Computed values

## orthorhombic FeTa$_2$S$_5$ (space group Cmcm, #63)
r2SCAN+rVV10 results
average partial charge on iron by Bader partitioning: 0.57 e
average partial charge on tantalum by Bader partitioning: 1.99 e
average partial charge on sulfur by Bader partitioning: -0.91 e